First-principles data

| crystal | system | functional | remark | result |
|---|---|---|---|---|
| gaseous TaI3 | name: tantalum triiodide | ωB97M-V//ωB97X-D3(BJ) | not checked against measurements; a ground state's spin is unsure; probably a little low, as the bonds to iodine come out too short | vertical EA 1.81 eV |
| amorphous form of InGaZnO$_4$ | O atom (bonded to 2 In and 2 Zn at 2.01 to 2.14 Å), quenched sample no. 5, free of defects | DFT (r2SCAN) | such values missed their lab check; a learned potential made the glass | ¹⁷O C_Q -3.28 MHz; electric-field-gradient (EFG) asymmetry η 0.78 |
| gallium phosphide (GaP) | P interstitial, charge +1, Cs symmetry, local vibrational mode: the 2nd highest of 6 found about its light atoms, mainly a stretch of Ga-P | PBEsol at r2SCAN's lattice | further local modes may be missing | harmonic mode frequency ω (64-site supercell, Brillouin zone sampled at one point) 441 cm-1 |
| He + Ba system (two neutral atoms in free space) | lowest potential curve found, separated-atom asymptote set to zero | scalar-relativistic CCSD(T) | not checked against measurements | interaction energy ΔE$_{int}$ at 2.4 Å 0.494 eV; interaction energy ΔE$_{int}$ at 2.6 Å 0.355 eV; interaction energy ΔE$_{int}$ at 2.8 Å 0.269 eV; interaction energy ΔE$_{int}$ at 3 Å 0.207 eV; interaction energy ΔE$_{int}$ at 3.25 Å 0.147 eV; interaction energy ΔE$_{int}$ at 3.5 Å 0.101 eV |
| N adatom on Cl-terminated Ge(100)(2×1), both atoms of each dimer bearing one Cl | surface coverage 0.78 /nm² | r2SCAN+rVV10 | distant slab atoms move, so it may depend on the cell's size; a bond of the surface opens | sum of the net atomic Bader charges over the adsorbate -1.50 e; ΔE$_{vac}$ on adsorption -0.05 eV; absolute net spin population of the adsorbate from Hirshfeld analysis 0.08 μ_B |
| PF$_3$ on Pt(111) | - | RPBE//rev-vdW-DF2 | the same calculation in rev-vdW-DF2 missed its lab check on binding energies | ΔG$_{ads}$ (harmonic approximation, 200 °C, 10 Pa) 0.21 eV; ΔG$_{ads}$ (harmonic approximation, 300 °C, 10 Pa) 0.46 eV; ΔG$_{ads}$ (harmonic approximation, 400 °C, 10 Pa) 0.71 eV |
| a-SiO$_2$ with a surface OH coverage of 4.1 per nm² | reaction O-H* + MoCl5 → O-MoCl4* + HCl at a full inhibitor layer of butyl(dimethylamino)dimethylsilane (bound by SiMe2(nBu)(NMe2) + H* → SiC6H15* + C2H7N; 2.1 per nm²), A = 1.45 nm² per cell | rev-vdW-DF2//r2SCAN+rVV10 | not checked against measurements; from a constrained structure, not a true saddle; one patch of a glass that a learned potential made; the slab has a lower form | ΔE‡ relative to the separated reactants 0.65 eV; transition-state energy relative to the adsorbed state 1.25 eV; shift of the transition-state energy by the inhibitor, inhibited less uninhibited surface, each at its best site 0.95 eV |
| HfO$_2$ (polar orthorhombic Pca2₁) doped with Ca on 3.12% of the cation sublattice and charge-balanced by vacancies on 1.56% of O sites | Hf$_{31}$CaO$_{63}$ SQS (one configuration), (111) film strained biaxially by -2%, collective polarization reversal, o-t-o path | r2SCAN+rVV10 | the tetragonal structure is no minimum here, so the path may pass by others | anion switching displacement relative to the cations (mean) 0.557 angstrom; average effective charge carried by an anion during switching -1.96 e |
| Dy/Ta-substituted TiO$_2$ with the α-PbO$_2$ crystal structure (1 Ti-site Dy and 1 Ti-site Ta per 8 f.u.) | lowest in energy of the arrangements tried, cell shape and volume relaxed | r2SCAN+rVV10 | this method missed its lab check; the α-PbO2-type cell is partly reconstructed; these methods wrongly put other TiO2 phases below rutile; the α-PbO2-type cell's phonons weren't tested | energy difference ΔE relative to the rutile structure -98.0 meV per formula unit |
| Al monomer on bare ZrN(100) | prior to any reaction with the substrate | RPBE | the same calculation in r2SCAN+rVV10 missed its lab check | atomic binding energy to the surface, referenced to the atom in vacuum (positive if bound) 2.69 eV |
| antipolar Pbca phase of ZrO$_2$ with Al substituted on 6.25% of the cation sites and 1.56% of the O sites vacant for charge compensation | lattice-matched to the polar phase's (111) plane under -2% biaxial strain, own minimum-energy orientation, cation disorder from a single Zr$_{30}$Al$_2$O$_{63}$ SQS | r2SCAN+rVV10 | not checked against measurements | pseudocubic short-axis length 5.010 angstrom; intermediate axis length of the pseudocubic unit cell 5.052 angstrom; longest pseudocubic lattice parameter 5.191 angstrom |
| Si$_{22}$C$_{22}$O$_{33}$H$_{66}$ supercell representing low-k OSG (SiCOH) with one terminal methyl per Si | reaction Si-CH3 + H2 → Si-H + CH4 of one molecule with one Si-CH3 bond, transition state for one representative 1.85 Å Si–C bond, attacked Si coordinated by 3 O and 1 C, leaving C by 3 H and 1 Si at 110°, 111° and 112° to that bond | r2SCAN+rVV10 | the glass is a bond-switching model; other bonds change too | Bader charge on the attacked Si atom 3.18 e; q$_{Bader}$(leaving C) -0.54 e; q$_{Bader}$(attacking H of the molecule) -0.51 e; partial charge (Bader) on the transferred H 0.11 e |